When a free-standing (010) film of 6 cation layers cut from polar orthorhombic (Pca21) ZrO2 (polar axis c, with 1 × (O replaced by 2 Cl) on each face per 27 Å² cell) is calculated with r2SCAN+rVV10 (remark: not checked against measurements), the cation interlayer distance d_1,2, counted from the surface and averaged over the two sides of the slab is 2.343 Å, the cation interlayer distance d_2,3, counted from the surface and averaged over the two sides of the slab is 2.709 Å and the cation interlayer distance d_3,4, counted from the surface and averaged over the two sides of the slab is 2.351 Å. When a free-standing (111) film of 5 cation layers cut from polar orthorhombic (Pca21) HfO2 (polar axis c, with 1 × (O replaced by 2 Cl) on each face per 45 Å² cell) is calculated with r2SCAN+rVV10 (remark: not checked against measurements), the vertical distance from cation layer 1 to cation layer 2, counted from the surface with positive bound charge is 2.974 Å, the vertical distance from cation layer 2 to cation layer 3, counted from the surface with positive bound charge is 2.969 Å, the vertical distance from cation layer 3 to cation layer 4, counted from the surface with positive bound charge is 2.976 Å and the vertical distance from cation layer 4 to cation layer 5, counted from the surface with positive bound charge is 2.995 Å. When an unsupported (-201) thin film of β-phase (C2/m) Ga2O3 with a thickness of 6 cation layers (Miller indices referred to a 12.2 × 3.0 × 5.8 Å cell, under -2% biaxial strain, clean surfaces) is calculated with r2SCAN+rVV10 (remark: not checked against measurements), the cation interlayer distance d_1,2, counted from the surface and averaged over the two sides of the slab is 1.373 Å, the cation interlayer distance d_2,3, counted from the surface and averaged over the two sides of the slab is 3.038 Å and the cation interlayer distance d_3,4, counted from the surface and averaged over the two sides of the slab is 1.893 Å. We ran r2SCAN+rVV10 on an unsupported 5-cation-layer (111) slab cleaved from ferroelectric o-Hf0.5Zr0.5O2 (Pca21) (polar axis c, Hf and Zr in alternate planes, at +1.5% biaxial strain, with 1 × (OH⁻ added on the positive face and H⁺ added on the negative face) per 47 Å² cell) (remark: not checked against measurements) and found that its vertical distance from cation layer 1 to cation layer 2, counted from the surface with positive bound charge is 2.930 Å, its vertical distance from cation layer 2 to cation layer 3, counted from the surface with positive bound charge is 2.904 Å, its vertical distance from cation layer 3 to cation layer 4, counted from the surface with positive bound charge is 2.914 Å and its vertical distance from cation layer 4 to cation layer 5, counted from the surface with positive bound charge is 2.900 Å. When a freestanding ZnO thin film with (10-10) orientation and 2 cation layers derived from the wurtzite structure (P63mc) (clean slab) is calculated with r2SCAN+rVV10 (remark: not checked against measurements; the film left that phase as it relaxed, and what it became depends on the search), the cation interlayer distance d_1,2, counted from the surface and averaged over the two sides of the slab is 2.646 Å. When an isolated TiO2(001) slab of 6 cation planes built from the α-PbO2-like Pbcn phase (indexed with a = 4.5 Å, b = 5.5 Å, c = 4.9 Å, no adsorbates) is calculated with r2SCAN+rVV10 (remark: not checked against measurements), the cation interlayer distance d_1,2, counted from the surface and averaged over the two sides of the slab is 2.364 Å, the cation interlayer distance d_2,3, counted from the surface and averaged over the two sides of the slab is 2.504 Å and the cation interlayer distance d_3,4, counted from the surface and averaged over the two sides of the slab is 2.404 Å. We ran r2SCAN+rVV10 on a free-standing (0001) film of 4 cation layers cut from hexagonal (P-3m1) La2O3 (hkl for a 3.9 × 3.9 × 6.1 Å cell, 2×2 in-plane cell, +5 H2O per face per 53 Å²) (remark: not checked against measurements; the film left that phase as it relaxed, and what it became depends on the search; the phase may yet survive in DFT) and found that its cation interlayer distance d_1,2, counted from the surface and averaged over the two sides of the slab is 3.413 Å and its cation interlayer distance d_2,3, counted from the surface and averaged over the two sides of the slab is 3.131 Å. We ran r2SCAN+rVV10 on a (100) slab in vacuum with 6 cation layers cleaved from bulk rock-salt AlN (space group Fm-3m) (clean slab) (remark: not checked against measurements) and found that its cation interlayer distance d_1,2, counted from the surface and averaged over the two sides of the slab is 1.980 Å, its cation interlayer distance d_2,3, counted from the surface and averaged over the two sides of the slab is 2.022 Å and its cation interlayer distance d_3,4, counted from the surface and averaged over the two sides of the slab is 2.012 Å.